Simulation summary

## Mg2CdSe3 in No. 9, Li_Mg defect, site 4a at 0 0.08 0
r2SCAN+rVV10 with HSE06 band edges results
(0/−) charge transition level above the VBM: 0.76 eV
(0/−) charge transition level below the CBM: 2.13 eV

## Cu2CdGeTeS3 in Cm, Cd vacancy
r2SCAN with HSE06 band edges results
(0/2−) charge transition level above the VBM: 0.35 eV
(0/2−) charge transition level below the CBM: 0.86 eV

## Rb2Bi2(SeO3)3F2 in No. 8, Cl_O defect, site 4b at 0.31 0.22 0.04
r2SCAN with HSE06 band edges results
remark: further charges may be stable
(+/0) charge transition level above the VBM: 2.04 eV
(+/0) charge transition level below the CBM: 2.48 eV
(0/−) charge transition level above the VBM: 2.62 eV
(0/−) charge transition level below the CBM: 1.90 eV

## wurtz-stannite Ag2CdGeS4, Ge_Cd defect
HSE06 results
remark: further charges may be stable
(2+/0) charge transition level above the VBM: 0.60 eV
(2+/0) charge transition level below the CBM: 1.16 eV

## Sc11Nb3O24 in P1, N on O's site, site 1a at 0.59 0.66 0.62
HSE06 results
(3+/2+) charge transition level above the VBM: 1.48 eV
(3+/2+) charge transition level below the CBM: 3.32 eV

## Cu3Ga3SiSe8 in No. 81, F_Se defect, site 4h at 0.25 0.25 0.39
HSE06 results
(+/0) charge transition level above the VBM: 1.36 eV
(+/0) charge transition level below the CBM: 0.62 eV
(0/−) charge transition level above the VBM: 1.76 eV
(0/−) charge transition level below the CBM: 0.22 eV

## rutile tin dioxide in No. 136, (Al_Sn + Ta_Sn) complex
PBE0 results
(+/0) charge transition level above the VBM: 0.77 eV

## Ca3Cu2Zn2As4 in No. 164, Li_Ca defect, site 2c at 0 0 0.27
HSE06 results
(0/−) charge transition level above the VBM: 0.00 eV
(0/−) charge transition level below the CBM: 0.67 eV

## α-alumina, (La_Al + Zr_Al) complex
HSE06 results
(0/−) charge transition level above the VBM: 7.00 eV
(0/−) charge transition level below the CBM: 1.10 eV

## skutterudite Co2Ge3S3, Br_S defect, site 18f at 0.05 0.45 0.1
r2SCAN with HSE06 band edges results
remark: further charges may be stable
(+/0) charge transition level above the VBM: 1.14 eV
(+/0) charge transition level below the CBM: 0.05 eV

## AgAl3As2Se2 in No. 115, Si_Al defect, site 1d at 0 0 0.5
HSE06 results
remark: further charges may be stable
(+/−) charge transition level above the VBM: 1.99 eV
(+/−) charge transition level below the CBM: 0.08 eV

## CaCu2S2 in No. 164, Li_Ca defect
r2SCAN with HSE06 band edges results
(0/−) charge transition level above the VBM: 0.07 eV
(0/−) charge transition level below the CBM: 2.35 eV

## perovskite potassium magnesium fluoride, H_i defect
DD-RSH-CAM results
remark: further charges may be stable
(+/−) charge transition level above the VBM: 9.78 eV
(+/−) charge transition level below the CBM: 4.25 eV

## Cu2AlBS4 in I-4, Gd on Cu's site, site 2c at 0 0.5 0.25
HSE06 results
remark: 4f levels left out
(2+/+) charge transition level above the VBM: 1.54 eV
(2+/+) charge transition level below the CBM: 1.46 eV
(+/0) charge transition level above the VBM: 2.27 eV
(+/0) charge transition level below the CBM: 0.74 eV
(0/−) charge transition level above the VBM: 2.76 eV
(0/−) charge transition level below the CBM: 0.25 eV

## V2O3(SeO4)2 in No. 15, H_i defect
r2SCAN with HSE06 band edges results
(+/0) charge transition level above the VBM: 2.44 eV
(+/0) charge transition level below the CBM: 1.30 eV

## Y2ZnSe4 in No. 227, Mg_Y defect
r2SCAN+rVV10 with HSE06 band edges results
remark: further charges may be stable
(0/−) charge transition level above the VBM: 0.14 eV
(0/−) charge transition level below the CBM: 0.92 eV